Simulation summary

1. substrate-free Hf<sub>0.5</sub>Zr<sub>0.5</sub>O<sub>2</sub> film with a thickness of 4 cation layers, cut parallel to the (101) plane of the polar Pca21 crystal, polar axis c, Hf and Zr in alternate planes, 1×2 cell, with 1 × (O²⁻ added on the positive face and O²⁻ taken off on the negative face) per 74 Å² cell: r²SCAN+rVV10 (remark: not checked against measurements; it may have no barrier to the lower form; only metastable) interlayer spacing between cation layers 1 and 2 (numbered from the positively polarized surface) 1.513 Å, interlayer spacing between cation layers 2 and 3 (numbered from the positively polarized surface) 1.962 Å, interlayer spacing between cation layers 3 and 4 (numbered from the positively polarized surface) 1.644 Å
2. the aqueous cleavage of the Ti-N bond of Ti(OH)3-NHTi(OH)3 (a cluster model of the oxidised surface of a nitride of Ti) by HBr, 3 further explicit waters, etchant at 1 mol/L, its parts already together, a path on which the metal first binds the new group: ωB97M-V/SMD//B3LYP-D4 (remark: this method missed its lab check; the vibrations don't confirm a saddle; includes the metal's uptake of water; the metal may hold too few waters; forms with a further bridge, which can be much lower, were left out) electronic energy of the first transition state (Ti-Br bond formation) relative to the separated reactants -96.0 kJ/mol
3. Ru (ruthenium) [P6<sub>3</sub>/mmc], in biaxial tension in (0001), equal strains in the plane, free along its normal: r2SCAN ρv² of the softest acoustic branch as q → 0 (ε<sub>biaxial</sub> = 10%) 42.7 GPa
4. monoclinic zirconium dioxide [P2<sub>1</sub>/c], Re dopant on a Zr site (ReZr), net spin 1 μB at charge +2 and 2 μB at charge +1: HISS (remark: the host also self-traps holes; from an extrapolated curve; such barriers missed their lab check, and real ones can be far lower) hole capture barrier E<sub>b</sub> (classical, CCD, initial charge state q = +1) 0.43 eV